Simulation summary

crystal & space group & system & theory & m$_e$* [m_0] \\
\hline
ZrTi$_3$O$_8$ & P$\bar{4}$m2, No. 115 & -3.6% biaxial strain in the (110) plane & DFT-PBE & 0.66 \\